Calculated properties

| formula | space group | case | theory | remark | result |
|---|---|---|---|---|---|
| hydroxyl-covered m-HfO2(-111) with terminal OH at 2.3/nm², bridging OH at 2.3/nm² and H2O at 2.3/nm² | - | surface Hf atom (bonded to 6 O, and to Br of the adsorbate; 1.9 Å below the adsorbate-free surface's top heavy atom) beside reacted HBr (split into Br (on Hf) and H (on O)), adsorbed at an areal density of 0.76/nm² | r2SCAN ΔSCF on r2SCAN+rVV10 geometries | its lab check passed, but had no case like this; its calibration, in a metal, may not carry over; other products may be lower; less sure for a transition metal in a compound | core-level Hf 4f7/2 binding energy (from the vacuum level of the adsorbate-free surface, calibrated to one measured line) 21.02 eV |
| GaAs | F-43m | H interstitial at the As core of the vacancy-type Frank partial, partial with b = 1/3⟨111⟩ bounding a (111) stacking fault, ξ ∥ ⟨110⟩, lowest-energy core of those found, 1 defect per 16.0 Å of line length | r2SCAN meta-GGA | not checked against measurements; includes the potential of a charged line, which depends on the cell | transition level above the bulk valence band (+1/-1, at the core) 0.54 eV |
| hydrogenated amorphous silicon carbonitride (SiCN:H) with 21% H (modelled as Si46N32C26H28) | - | reaction Si-H + HBr → Si-Br + H2 of one molecule with one Si-H bond, at one 1.5 Å bond picked as typical, with the attacked Si bonded to H at 1.50, C at 1.82, C at 1.84 and C at 1.88 Å, and the leaving H to 1 Si | r2SCAN+rVV10 | the glass is a bond-switching model; other bonds change too; this glass's gap and easiest reactions may be those of defects | zero-point correction to the energy of the molecule beside the bond before it reacts (relative to the free gas and the empty glass) 0.08 eV; zero-point correction to the transition-state energy (relative to the free gas and the empty glass) 0.01 eV |
| dissociation of adsorbed SiH2I2 into adsorbed SiHI2 and H on the Br-covered, Si-terminated NbSi2(10-12) surface (6.5 Br nm⁻²) | - | slab area 1.53 × 10⁻¹⁴ cm² per cell | RPBE//rev-vdW-DF2 | not checked against measurements; the surface itself rearranges; the layer rearranges into a higher form than its reference, and a lower one may exist | reaction energy (each species adsorbed separately) 1.11 eV |
| InGaZnO4 | P2/m | Sn on In's site next to W on In's site, with its cations ordered, on the In site with 6 O neighbours at a mean 2.19 Å and the In site with 6 O neighbours at a mean 2.19 Å, net spin 1 μB at charge +3 and 2 μB at charge +2, in a metastable form at charge +3 | DD-r2SCAN | the pair isn't bound at some charges; such values missed their lab check | relaxation energy (charge +3, from the geometry of charge +2) 1.05 eV; Huang Rhys factor (charge +3, from the geometry of charge +2) 25; effective phonon energy (charge +3, along the +3/+2 configuration coordinate) 36 meV; relaxation energy (charge +2, from the geometry of charge +3) 1.09 eV; Huang Rhys factor (charge +2, from the geometry of charge +3) 27; effective phonon energy (charge +2, along the +3/+2 configuration coordinate) 35 meV |
| non-crystalline In-Ga oxide of metal composition In:Ga = 1:2 | - | O atom (bonded to 2 In and 1 Ga at 1.85 to 2.07 Å), no defects, quench #3 | HSE06 on r2SCAN geometries | such values missed their lab check; a learned potential made the glass | quadrupole coupling C_Q of ¹⁷O 4.70 MHz |
| hexagonal La2O3 | - | La-site Zr complexed with a missing O atom, charge -2, spin 3/2, on the O site with 4 La at a mean 2.39 Å, about C3v symmetry, nucleus: La with 6 O at 2.39 to 2.99 Å, with the most spin, mean of 3 alike | PBEsol on HSE06 geometries | hardly checked against measurements for such a metal; the orbital term is left out, and may be large; the isotropic part lacks core polarization | isotropic ¹³⁹La hyperfine coupling a 47.3 MHz; axial ¹³⁹La hyperfine coupling b (A∥ = a + 2b) 5.30 MHz |
| Si2N2O | Cmc21 | O on N's site, net spin 0 μB at charge +1 and 1 μB at charge 0 | r2SCAN meta-GGA | one charge is never the lowest (negative U); one vibration describes it poorly; from an extrapolated curve; such barriers missed their lab check, and real ones can be far lower | classical capture barrier from the configuration-coordinate curves (electron capture at charge +1) 0.41 eV; Marcus capture barrier (electron capture at charge +1) 0.15 eV; Marcus capture barrier (hole capture at charge 0) 0.06 eV |
| alpha-Al2O3 | R-3c | Al-site Au, total spin moment of 0 μB in the +2 charge state and 1 μB in the +1 charge state | HSE06 hybrid DFT | - | transition level above valence band (+2/+1) 1.84 eV; transition level below conduction band (+2/+1) 6.27 eV |
| non-crystalline Ga-Zn oxide of metal composition Ga:Zn = 1:1 | - | O atom (bonded to 1 Ga and 3 Zn; 3.76 Å from the defect) at interstitial H (charge -1; as H on metal; nearest metals Zn at 1.7 Å, Zn at 1.7 Å, Ga at 3.1 Å, Ga at 3.2 Å and Ga at 3.4 Å) | r2SCAN meta-GGA | not checked against measurements; a learned potential made the glass; usually not the lowest form at this charge; without the cell's charged background, about 0.2 eV higher per unit of positive charge; with the core hole its sign may differ | initial-state O 1s binding-energy shift (relative to its element's mean in the defect-free film) -0.48 eV; initial-state O 1s binding-energy shift (relative to the same atom without the defect) -0.15 eV |
| the reaction Ni(CO)2* → Ni(CO)* + CO* on Si-terminated NiSi2(111) precovered with 15.6 Ni per nm² | - | 1.15 nm² cell | RPBE//rev-vdW-DF2 | - | activation barrier from the adsorbed reactant 0.65 eV; reverse activation barrier from the separately adsorbed products 0.62 eV; energy of the transition state less that on the clean surface, both relative to the gas -0.49 eV |
| bare GaP(110) surface | - | reaction N (adatom) + P (top layer) → N (top layer) + P (adatom) (incorporation of an adatom), slab model with a 1.25 nm² lateral cell | r2SCAN+rVV10 | - | Bader charge of the N atom (as an adatom) -1.58 e |
| Si(100)-(2×1), with one F on each dimer atom | - | etch step (*Si)2(*SiF)SiF + HF(g) → (*Si)2SiF2 + *SiHF (HF breaking the Si-Si dimer bond; biaxially strained by +2%), 1.23 nm² cell | transition-state theory on r2SCAN+rVV10 | this method missed its lab check on barriers | log10 of the rate constant of crossing the barrier in s⁻¹ (from the adsorbed state, 25 °C) -12.5; log10 of the rate constant of crossing the barrier in s⁻¹ (from the adsorbed state, 250 °C) -1.8; log10 of the rate constant of crossing the barrier in s⁻¹ (from the adsorbed state, 600 °C) 3.9 |
| isolated Mo adatom at the A step of stepped Os(0001) (square microfacet) | - | - | transition-state theory on PBEsol with r2SCAN+rVV10's prefactor | the same calculation in r2SCAN+rVV10 missed its lab check on barriers | rate per path of hopping on the terrace (25 °C) 9.9 s⁻¹; rate per path of hopping on the terrace (100 °C) 2000 s⁻¹; rate per path of hopping on the terrace (250 °C) 880000 s⁻¹; rate per path of hopping on the terrace (400 °C) 2.5e+07 s⁻¹ |
| thermal ALD of Cu on Cu(111) from Cu(hfac)(cod), then Al(CH3)3 | - | doses: 10 Pa for 2 s then 100 Pa for 10 s, with 5 s purges, cod: 1,5-cyclooctadiene, hfac: hexafluoroacetylacetonate | a mean-field microkinetic model on RPBE//rev-vdW-DF2 (worse than guessing on published processes) | this model missed its lab check; the precursor already loosens a ligand as it lands; the model has no sink for the precursor's carbon, so any that stays limits growth; no growth of Cu, with solid Cu9Al4 favoured; that may be false, as this functional puts deposition too far uphill; the co-reactant alone keeps depositing its own metal | net Cu growth per cycle (400 °C) 0.00 atoms/nm² |
| the reaction AlH(CH3)2* → AlH(CH3)* + CH3* on Al-terminated θ-CuAl2(001) precovered with 3.8 (Cp) per nm² | - | 1.83 nm² cell | RPBE//rev-vdW-DF2 | the surface itself rearranges; an adsorbed state may be short-lived; the barrier may be far too high, as the path may not begin at the reactant's lowest pose; the saddle has no imaginary mode on a rigid slab; the layer rearranges into a higher form than its reference, and a lower one may exist; the search may have missed a lower arrangement of the layer | activation barrier from the adsorbed reactant 2.01 eV; reverse activation barrier from the separately adsorbed products 0.52 eV |